Calculated properties

Crystal & Symmetry & Theory & Colour CIELAB (L*) & Colour CIELAB (a*) & Colour CIELAB (b*) & Colour CIELAB (C*) \\
\hline
Au$_{8}$In$_{2}$Bi & P$\bar{1}$ & r²SCAN & 87 & 1 & 5 & 5 \\
CaNiPdAs$_{2}$ & I$\bar{4}$m2 & r²SCAN & 73 & 1 & -1 & 1 \\
CuSc$_{2}$Se$_{4}$ & Fd$\bar{3}$m & r²SCAN & 57 & -4 & -16 & 17 \\
CaRh$_{3}$ & C2/m & r²SCAN & 86 & -1 & 4 & 4 \\